Calculated properties

crystal & system & method & remark & result \\
\hline
Ge–H oxidation in GeH2(SiH3)–H (SiGe cluster model) by H2O2(aq) & 3 extra explicit waters, c(etchant) = 1 mol/L, oxidation in one step & ωB97M-V/SMD//B3LYP-D4 & this method missed its lab check; probably too high, as this functional overestimates saddles with a long O-O bond & electronic energy of the transition state relative to the separated reactants (Ge-O forms, H-O forms, Ge-H breaks, O-O breaks and 4 H transfers) 131.1 kJ/mol \\
the aqueous oxidation of the Ge-H bond of Ge(GeH3)F2-H (a cluster model of germanium) by peracetic acid & 3 further explicit waters, etchant at 1 mol/L, one-step oxidation & ωB97M-V/SMD//B3LYP-D4 & this method missed its lab check; probably too high, as this functional overestimates saddles with a long O-O bond & electronic energy of the transition state relative to the separated reactants (2 Ge-O bonds form, H-O forms, Ge-H breaks, O-O breaks and 2 H transfers) 93.3 kJ/mol \\